{"formula": "monoclinic In₂STeSe", "sg": "Cc", "xc": "HSE06", "remark": "doubtful: it includes the strain energy of another functional's geometry", "mixing enthalpy with respect to Imm2 In₂STe₂ and Imm2 In₂SSe₂ [meV per atom]": 3.401}